Computed values

r²SCAN with independent particles and HSE06's gap predicts that ZnGa2SiAs4 (I-42m) (gap: HSE06, wavelength: 589, thickness: 500) has a spread of the onset of absorption between polarisations of 0.06 eV, an absorption coefficient at 589 nm of 2.99 per μm, a limiting solar efficiency of a film 500 nm thick of 25.4 % and an electronic permittivity by independent particles of 10.44.

r²SCAN+rVV10 with independent particles and HSE06's gap predicts that Rb4MgCl6 (R-3c) (gap: HSE06, wavelength: 589, thickness: 500) has a spread of the onset of absorption between polarisations of 0.10 eV, an absorption coefficient at 589 nm of 0.00 per μm, a limiting solar efficiency of a film 500 nm thick of 0.0 %, an electronic permittivity by independent particles of 2.55 and a Abbe number of 52.0.

r²SCAN with independent particles and HSE06's gap gives Na2ZnNb(PO4)3 (Cc) (gap: HSE06, wavelength: 589, thickness: 500) a spread of the onset of absorption between polarisations of 0.12 eV, an absorption coefficient at 589 nm of 0.00 per μm, a limiting solar efficiency of a film 500 nm thick of 0.0 %, an electronic permittivity by independent particles of 2.99 and a Abbe number of 26.6.

r²SCAN with independent particles and HSE06's gap gives Sr3WO6 (P2_1/c) (gap: HSE06, wavelength: 589, thickness: 500) a spread of the onset of absorption between polarisations of 0.12 eV, an absorption coefficient at 589 nm of 0.00 per μm, a limiting solar efficiency of a film 500 nm thick of 0.0 %, an electronic permittivity by independent particles of 3.93 and a Abbe number of 28.3.

r²SCAN with independent particles and HSE06's gap predicts that AgInS2 (Pna2_1) (gap: HSE06, wavelength: 589, thickness: 500) has a spread of the onset of absorption between polarisations of 0.08 eV, an absorption coefficient at 589 nm of 5.39 per μm, a limiting solar efficiency of a film 500 nm thick of 28.2 % and an electronic permittivity by independent particles of 5.98.

r²SCAN with independent particles and HSE06's gap predicts that Ag7CuCr8Hf8S32 (Fmm2) (gap: HSE06, wavelength: 589, thickness: 500) has a spread of the onset of absorption between polarisations of 0.16 eV, an absorption coefficient at 589 nm of 5.34 per μm, a limiting solar efficiency of a film 500 nm thick of 26.9 % and an electronic permittivity by independent particles of 8.39.

r²SCAN with independent particles and HSE06's gap gives SrCaGe (Pnma) (gap: HSE06, wavelength: 589, thickness: 500) a spread of the onset of absorption between polarisations of 0.74 eV, an absorption coefficient at 589 nm of 50.19 per μm, a limiting solar efficiency of a film 500 nm thick of 26.9 % and an electronic permittivity by independent particles of 12.52.

r²SCAN with independent particles and HSE06's gap predicts that CuIn5Te8 (C2) (gap: HSE06, wavelength: 589, thickness: 500) has a spread of the onset of absorption between polarisations of 0.57 eV, an absorption coefficient at 589 nm of 15.83 per μm, a limiting solar efficiency of a film 500 nm thick of 23.2 % and an electronic permittivity by independent particles of 9.40.